Calculated properties

tetragonal CuAl₂ (copper dialuminide) (I4/mcm), Cl at a vacancy trap on the Cu sublattice, Cl coordinated by 4 Al and 2 Cu, one Al atom displaced from its own site onto the Cu sublattice / DFT-r2SCAN / Bader charge on Cl: -1.06 e / Cl Bader volume: 21.4 Å³
gaseous n-C6H14⁺, doublet, cation of: hexane / ωB97X-D3(BJ) / minimum bond length d_min(C–H): 1.097 Å / greatest internuclear distance among the carbon–hydrogen bonds: 1.107 Å / shortest carbon–carbon bond length: 1.535 Å / max. bond length d(C-C): 1.599 Å
α-quartz silica (P3₂21), selenium substitutional on oxygen (Se_{O}), charge +1, spin 1/2, about C1 symmetry, nucleus: O with 2 Si at 1.60 to 1.63 Å, 2.96 Å from the atom with the most spin / r²SCAN on HSE06 geometries / oxygen-17 quadrupole coupling constant (QCC): -4.77 MHz / integrated spin magnetization in the atom's Voronoi volume: 0.029 electrons
amorphous InGaZnO₄ generated with a cooling rate of 270 K/ps, O atom (bonded to 2 Ga and 1 Zn; 2.75 Å from the defect) at interstitial H (charge -1; as H on metal; nearest metals Zn at 1.6 Å, In at 1.8 Å, Ga at 2.5 Å, Zn at 3.0 Å and In at 3.2 Å) / DFT-r2SCAN (remark: not checked against measurements; a learned potential made the glass; usually not the lowest form at this charge; without the cell's charged background, about 0.2 eV higher per unit of positive charge; with the core hole its sign may differ) / initial-state O 1s binding energy relative to the average for oxygen in the defect-free film: 0.14 eV / O 1s binding energy shift in the initial-state approximation, relative to the same atom without the defect: -0.26 eV
the reaction CH2C(O)CHCHCH* → CH2C(O)CHCCH* + H* on Mo(110) / r²SCAN+rVV10//rev-vdW-DF2 (remark: the same calculation in rev-vdW-DF2 missed its lab check) / activation barrier relative to the adsorbed reactant: 0.63 eV
gas-phase formation of HfF₃I and AlFI₂ from HfF₄ and AlI₃ via ligand exchange / r²SCAN-D4//ωB97X-D3(BJ) (remark: not checked against measurements) / ΔHr(T = 298 K): 3.5 kJ/mol
gaseous AlH3(NH3)⁺, doublet, cation of: amminetrihydridoaluminium / ωB97X-D3(BJ) / Hirshfeld charge of the aluminum atom: 0.62 e / Hirshfeld charge of the least positive terminal H on the central Al: -0.10 e / highest Hirshfeld (stockholder) charge on a single-atom hydrogen ligand of the aluminum center: 0.01 e / q_Hirshfeld(NH3): 0.46 e / spin population (Hirshfeld) of the aluminum atom: 0.34 / lowest Hirshfeld spin on a single terminal H at the Al centre: 0.00
the gas-phase dissociation ScCl3(OH2)⁺ → ScCl2(OH2)⁺ + Cl / ωB97M-V//ωB97X-D3(BJ) (remark: not checked against measurements) / energy of dissociation at 0 K: 1.28 eV
gas-phase reaction HfCl4 + Si(OH)(OSiH3)3 → Hf(OSi(OSiH3)3)Cl3 + HCl, second reactant: a molecular model of a lone silanol; surface modeled: silica / PW6B95-D3(BJ)//ωB97X-D3(BJ) (remark: not checked against measurements) / ΔHr(T = 298 K): -19.2 kJ/mol
amorphous HfO₂ with 6.7 OH per 100 Å² of surface, reaction BuPO3H2 → O2P(OH)Bu* + H* (by O-H scission; BuPO3H2 = butylphosphonic acid), cell footprint 1.19 nm², gas pressure set to 10 Pa / transition-state theory on optB88-vdW//r²SCAN+rVV10 (remark: r2SCAN+rVV10 missed its lab check on sticking probabilities; a lower path may exist; one patch of a glass that a learned potential made; with estimated vibrations) / log10[k(250 °C)/s⁻¹] for the adsorbed precursor state reacting: 12.9
gas-phase Si₂H₆ activation by Co(CH₂CHCH₂)(CO)₂ through oxidative addition to yield Co(CH₂CHCH₂)(SiH₃)₂(CO)₂ / transition-state theory with Eckart tunneling on ωB97M-V//ωB97X-D3(BJ) (remark: this method missed its lab check on rates; may be far slower at low pressure) / log10 P_rxn (per collision, T = 100 °C, high-pressure limit): -9.9 / log10 P_rxn (per collision, T = 200 °C, high-pressure limit): -9.0 / log10 P_rxn (per collision, T = 300 °C, high-pressure limit): -8.3 / log10 P_rxn (per collision, T = 400 °C, high-pressure limit): -7.9
one N atom replacing one Si atom 4.4 Å under the Si-terminated (111) face of TiSi₂ in the C54 structure, N relaxes to an off-site position, axes chosen so that a < b < c / RPBE on rescaled rev-vdW-DF2 geometries (remark: the same calculation in rev-vdW-DF2 missed its lab check on pure metals; the clean surface is partly reconstructed; metastable, as a structure with a displaced host atom lies lower) / substitutional impurity formation energy (μ_N set by gaseous NH₃ minus 3/2 H₂, μ_Si by bulk solid Si): 2.86 eV
Si (Fd-3m), interstitial Cl at the Frank partial of interstitial type, Burgers vector 1/3⟨111⟩, line along ⟨110⟩, fault plane (111), core structure: 5/7 ring, with every atom fourfold, one defect per 15.4 Å of line / HSE06 on r²SCAN geometries (remark: the same calculation in r2SCAN missed its lab check) / binding energy to the dislocation in charge state +1 (positive = attractive): 2.16 eV
α-alumina (R3̄c), rhenium substitutional on aluminum (Re_{Al}) / DFT-HSE06 / Re–O nearest-neighbour bond length for charge +1: 1.97 Å / off-center distance of the Re dopant, charge state +1: 0.04 Å / Re–O nearest-neighbour bond length for charge 0: 2.00 Å / off-center distance of the Re dopant, charge state 0: 0.04 Å / Re–O nearest-neighbour bond length for charge -1: 2.07 Å / off-center distance of the Re dopant, charge state -1: 0.10 Å
amorphous phase of Si₃N₄, reaction Si-N + NH3 → Si-NH2 + H-N of one molecule with one Si-N bond, lowest of all such bonds tested / PBE0-D3(BJ) on r²SCAN+rVV10 geometries (remark: the same calculation in r2SCAN+rVV10 missed its lab check on reaction energies; a learned potential made the glass; the attacked bond doesn't fully break) / ΔE_rxn (vs. free molecule + empty glass, negative = favourable): -0.48 eV
bare Ru(0001), reaction Ru(tmm)(CO)3 → Ru(tmm)(CO)2* + CO* (Ru(tmm)(CO)3 = tricarbonyl(trimethylenemethane)ruthenium) at a full inhibitor layer of ethanethiol (bound by EtSH → C2H5S* + ½ H2; 6.3 per nm²), 1.57 nm² cell / rev-vdW-DF2//r²SCAN+rVV10 (remark: not checked against measurements; a higher saddle may lie on the way; a spectator ligand has slipped on or left its metal; an unconfirmed saddle; the inhibitors move aside, over an unknown barrier) / transition-state energy relative to the separated reactants: 2.42 eV / surface reaction barrier starting from the adsorbed state: 2.70 eV / transition-state destabilization by the inhibitor (positive if raised), inhibited minus uninhibited surface at their respective best sites: 5.75 eV